orpiment (arsenic trisulfide) by r2SCAN+rVV10 → theoretical density 3.44 g/cc, cohesion energy 3.24 eV/atom; vs measured: density 3.459 g/cm³ (orpiment); As2S3 (phase not stated): cohesive energy 3.32 eV per atom (heats of formation)
LiAlW2Si3N8 [Pmma, No. 51] by r2SCAN → magnetization M 0.00 Bohr magnetons per atom